Within HSE06 ΔSCF, a Hf atom (bonded to 6 O at 2.02 to 2.24 Å; 2.1 Å from the defect's centre; 4.0 Å into the monoclinic HfO2 from the interface) at an O vacancy (charge -1; spin moment 1 μB; 2.5 Å into the monoclinic HfO2 from the interface) in a stack of monoclinic HfO2(001) on amorphous SiO2 (remark: atoms' shifts narrowly missed their lab check; one small model of the interface; the mean of any spin-split line; includes a move of the unpaired electrons, which photoemission may not show; the frozen core made Hf's shifts 21% too large in test molecules) is found to have a change in the same atom's Hf 4f binding energy on introducing the defect of -1.69 eV.
A Hf atom (bonded to 5 O at 2.01 to 2.28 Å and 1 Hf at 3.26 Å; 2.1 Å from the defect's centre; 2.5 Å into the amorphous HfO2 from the interface) at an O vacancy (charge 0; 1.1 Å into the amorphous HfO2 from the interface) in a stack of amorphous HfO2/amorphous InGa3Zn2O8 heterostructure was studied in r2SCAN ΔSCF on HSE06 geometries (remark: atoms' shifts narrowly missed their lab check; one small model of the interface; the frozen core made Hf's shifts 21% too large in test molecules), where its Hf 4f XPS peak shift toward higher binding energy from the average position inside the amorphous HfO2 before the defect is introduced equals -0.72 eV.
Within HSE06 ΔSCF, a Hf atom (bonded to 6 O at 2.02 to 2.47 Å and 1 H at 2.33 Å; bonded to the added H; 4.5 Å into the amorphous HfO2 from the interface) at interstitial H (charge +1; 5.6 Å into the amorphous HfO2 from the interface) in a stack of amorphous HfO2/amorphous In3GaZn2O8 heterostructure (remark: atoms' shifts narrowly missed their lab check; one small model of the interface; the frozen core made Hf's shifts 21% too large in test molecules) is found to have a change in the same atom's Hf 4f binding energy on introducing the defect of 0.50 eV.
A Hf atom (bonded to 8 O at 2.08 to 2.46 Å; 2.1 Å into the amorphous HfO2 from the SiO2/HfO2 interface nearest the channel's upper face) in a stack of HfO2/SiO2 on Si(001) was studied in PBEsol ΔSCF on HSE06 geometries (remark: atoms' shifts narrowly missed their lab check; one small model of the interface; a final state kept from drawing electrons into an empty level; the frozen core made Hf's shifts 21% too large in test molecules), where its Hf 4f chemical shift from the average binding energy in the bulk-like region of the amorphous HfO2 equals 0.33 eV, its Hf 4f binding energy shift without final-state screening, measured from the average line inside the amorphous HfO2 equals 0.33 eV and its Hf 4f final-state shift vs. the mean BE inside the a-HfO2 layer equals 0.00 eV.
Within HSE06 ΔSCF on r2SCAN geometries, the Hf_Al–Hf_Al pair in α-Al2O3 (charge -2, atom: Hf with 6 O at 2.02 to 2.29 Å, part of the defect) (remark: such values missed their lab check, which had only other elements; the frozen core may make Hf's shifts 10 to 20% too large; less sure, as charge may have moved towards the hole) is found to have a Hf 4f binding energy minus that of hafnium substituting for aluminum in charge state +1 of -5.04 eV.
Hf on Si's site next to P on Si's site in β-Si3N4 [P63/m] (charge +1, atom: Hf with 5 N at 1.98 to 2.78 Å, part of the defect) was studied in r2SCAN ΔSCF (remark: such values missed their lab check, which had only other elements; the frozen core may make Hf's shifts 10 to 20% too large), where its Hf 4f binding energy minus that of hafnium substituting for silicon in charge state 0 equals 0.66 eV, its initial-state component of the Hf 4f XPS chemical shift, referenced to hafnium substituting for silicon in the 0 charge state equals 0.68 eV and its final-state contribution to the Hf 4f core-level shift relative to Hf on the Si site in charge state 0 equals -0.02 eV.
Within r2SCAN ΔSCF on HSE06 geometries, a Hf atom (bonded to 5 O at 2.01 to 2.19 Å and 1 F at 2.11 Å; bonded to the added F; 5.7 Å into the amorphous HfO2 from the other interface) at an O vacancy with added F (charge +1; 5.5 Å into the amorphous HfO2 from the interface) in a stack of amorphous HfO2/amorphous In2O3 heterostructure (remark: atoms' shifts narrowly missed their lab check; one small model of the interface; the frozen core made Hf's shifts 21% too large in test molecules) is found to have a change in the same atom's Hf 4f binding energy on introducing the defect of 0.74 eV.
Within PBEsol ΔSCF on HSE06+D3(BJ) geometries, a Hf atom (bonded to 7 O at 2.01 to 2.73 Å; 2.5 Å from the defect's centre; 5.3 Å into the amorphous HfO2 from the interface) at an O vacancy (charge +2; 5.1 Å into the amorphous HfO2 from the interface) in a stack of amorphous HfO2 on monolayer MoS2 (remark: atoms' shifts narrowly missed their lab check; one small model of the interface; includes a wider rearrangement of the stack; the frozen core made Hf's shifts 21% too large in test molecules) is found to have a Hf 4f XPS peak shift toward higher binding energy from the average position inside the amorphous HfO2 before the defect is introduced of 0.48 eV, an initial-state component of the Hf 4f binding-energy shift, referenced to the average peak position inside the pristine a-HfO2 of 0.50 eV and a ΔBE(Hf 4f), final-state component, w.r.t. avg. BE inside defect-free a-HfO2 of -0.02 eV.
A Hf atom (bonded to 6 O at 2.00 to 2.23 Å; 2.7 Å from the defect's centre; 3.3 Å into the amorphous HfO2 from the interface) at an O vacancy (charge +2; 5.1 Å into the amorphous HfO2 from the interface) in a stack of amorphous HfO2 on amorphous Al2O3 was studied in HSE06 ΔSCF (remark: atoms' shifts narrowly missed their lab check; one small model of the interface; includes a wider rearrangement of the stack; the frozen core made Hf's shifts 21% too large in test molecules), where its change in the same atom's Hf 4f binding energy on introducing the defect equals 0.30 eV.
Within r2SCAN ΔSCF on HSE06 geometries, a Hf atom (bonded to 6 O at 1.92 to 2.41 Å; 2.5 Å from the defect's centre; 0.6 Å into the amorphous HfO2 from the interface) at an O vacancy with added NH (charge +6; 1.6 Å into the amorphous InGaZn4O7 from the interface) in a stack of amorphous HfO2/amorphous InGaZn4O7 heterostructure (remark: atoms' shifts narrowly missed their lab check; one small model of the interface; includes a wider rearrangement of the stack; an unsure alignment; atoms move off their sites; the passivant doesn't stay bonded at the defect; the frozen core made Hf's shifts 21% too large in test molecules) is found to have a Hf 4f XPS peak shift toward higher binding energy from the average position inside the amorphous HfO2 before the defect is introduced of 0.40 eV.
Within PBEsol ΔSCF on HSE06+D3(BJ) geometries, a Hf atom (bonded to 4 O at 1.94 to 2.01 Å and 1 Se at 3.15 Å; 4.6 Å from the defect's centre; 1.4 Å into the amorphous HfO2 from the interface) at an O vacancy with added H (charge +3; 0.9 Å into the amorphous HfO2 from the interface) in a stack of a-HfO2-coated WSe2 monolayer (remark: atoms' shifts narrowly missed their lab check; one small model of the interface; includes a wider rearrangement of the stack; an unsure alignment; atoms move off their sites; the passivant doesn't stay bonded at the defect; the frozen core made Hf's shifts 21% too large in test molecules) is found to have a change in the same atom's Hf 4f binding energy on introducing the defect of 0.24 eV, an initial-state contribution to the Hf 4f core-level shift relative to the same atom without the defect of 0.34 eV and a Hf 4f chemical shift due to final-state effects, relative to the same atom in the defect-free system of -0.10 eV.
The Hf_Zr–Al_Zr pair in monoclinic ZrO2 (charge -1, atom: Hf with 7 O at 2.04 to 2.25 Å, part of the defect) was studied in HSE06 ΔSCF on r2SCAN geometries (remark: such values missed their lab check, which had only other elements; the frozen core may make Hf's shifts 10 to 20% too large), where its Hf 4f binding energy minus that of hafnium substituting for zirconium in charge state 0 equals -0.25 eV.